Simulation summary

When the (0001) surface of rhombohedral RbNb₃Mo₂O₁₄ (space group R-3m, no. 166) (slab: large) is calculated with the study of adsorption in HSE06+D4 (starting from r2SCAN's structures), the adsorption energy E_ads of OH calculated using HSE06 with the D4 dispersion correction is 2.53 eV.

When AuCu3-type GdSn₃ is calculated with r2SCAN, the G-modulus is 20 GPa and the Young modulus is 54 GPa.

We ran r2SCAN on the (110) surface of cubic PtGeAs (space group P2₁3, no. 198) and found that its specific surface energy is 0.94 J m⁻².

We ran r2SCAN on hexagonal Gd₂TaSnC₂ (space group P6₃/mmc, no. 194) and found that its volume is 17.8 Å³/atom.

We ran r2SCAN+rVV10 on the (0001) surface of trigonal GdIn₁₃Se₂₁ (space group P3, no. 143) and found that its specific surface energy is 0.21 J m⁻².

We ran r2SCAN on face-centered cubic Ac and found that its total magnetic moment per atom is 0.00 μB/atom.

We ran r2SCAN+rVV10 on hexagonal WO₂ (space group P6₃/mmc, no. 194) and found that its total magnetic moment per atom is 0.00 μB/atom.

When rhombohedral Ga₁₆Al₁₅Si₂As₃₁ (space group R3m, no. 160) is calculated with r2SCANh, the computed Eg (with SOC) is 1.25 eV, the mass density is 4.47 g/cm³ and the energy relative to competing phases is 17 meV/atom.

We ran r2SCAN+rVV10 on orthorhombic SnGe₂I₆ (space group Fdd2, no. 43) and found that its volume is 37.7 Å³/atom.

We ran r2SCAN on orthorhombic Tc₃Al₅B (space group Cmcm, no. 63) (remark: the magnetic order is undecided) and found that its total magnetic moment per atom is 0.00 μB/atom.

When monoclinic La₅LuYSc₃Al₅SiO₂₃N (space group C2, no. 5) is calculated with HSE06, the volume is 12.7 Å³/atom.

When monoclinic Ti₂Pd₅ (space group C2/c, no. 15) is calculated with r2SCAN, the mass density is 9.85 g/cm³, the energy relative to competing phases is 92 meV/atom, the cohesion energy is 4.83 eV/atom and the Fermi-level density of states is 0.71 per eV per atom.

When SnSi7 (space group P-43m) is calculated with r2SCAN, the mass density is 3.01 g/cm³, the energy relative to competing phases is 80 meV/atom and the cohesion energy is 4.41 eV/atom.

We ran r2SCAN on monoclinic Ag₂Hg₂SiTeSe₂S₂ (space group C2, no. 5) and found that its mass density is 6.37 g/cm³ and its cohesion energy is 2.77 eV/atom.

When a Rb atom occupying a Sr lattice site (Rb_Sr) in cubic Sr₃PBr₃ (space group I4₁32, no. 214) is calculated with the study of a defect (r2SCAN+rVV10, against HSE06's band edges, with one trapped carrier's self-interaction removed), the ΔHf of the defect at EF = E_VBM + Eg/2 in its most favorable growth limit is 1.43 eV.

We ran HSE06 with spin-orbit coupling where it matters, averaged at 300 K, over all directions on monoclinic MgHg₂Te₃ (space group Cc, no. 9) and found that its average hole effective mass (HSE06) is 0.53 m0.

We ran r2SCANh on monoclinic Cu₁₆Zn₈TiSi₇Te₁₆S₁₆ (space group P2, no. 3) and found that its total magnetic moment per atom is 0.00 μB/atom.

We ran r2SCAN+rVV10 on tetragonal CaPbS₂ (space group P4/mmm, no. 123) and found that its mass density is 5.22 g/cm³, its energy relative to competing phases is 21 meV/atom and its cohesion energy is 4.42 eV/atom.

We ran r2SCAN on TlBa4In3O10 (space group Pma2) and found that its mass density is 6.76 g/cm³, its energy relative to competing phases is 2 meV/atom and its cohesion energy is 4.74 eV/atom.

We ran r2SCAN on monoclinic TiO (space group C2/m, no. 12) and found that its heat of formation is -2.73 eV/atom. As measured, TiO (phase not stated) has a formation enthalpy of -542.7 kJ/mol (298.15 K).

When the (11-20) surface of trigonal LiBa₄SbTe₃ (space group P3m1, no. 156) is calculated with HSE06, as a correction to r2SCAN+rVV10 (remark: a learned potential puts a cut that couldn't be used 0.14 J/m² lower), the IP (HSE06) is 3.79 eV and the E_vac − E_CBM (HSE06, most stable face) is 2.20 eV.

We ran r2SCAN+D4 on triclinic La₁₂H(NH)(NH₂)₃As₁₀ (space group P1, no. 1) and found that its total magnetic moment per atom is 0.00 μB/atom.

We ran r2SCAN+rVV10 on trigonal AgTa₃S₆ (space group P321, no. 150) and found that its total magnetic moment per atom is 0.00 μB/atom.

When the (105) surface of tetragonal MnPd₅Cd₄ (space group P4/mmm, no. 123) is calculated with r2SCAN (remark: on (105), next to Pd), the r²SCAN barrier height ΔE‡ for dissociating adsorbed H₂S is 0.43 eV, the Ea(H₂S(g) dissociative adsorption, r2SCAN) is 0.01 eV and the TS energy for H₂S bond scission calculated with the r2SCAN meta-GGA is 0.01 eV.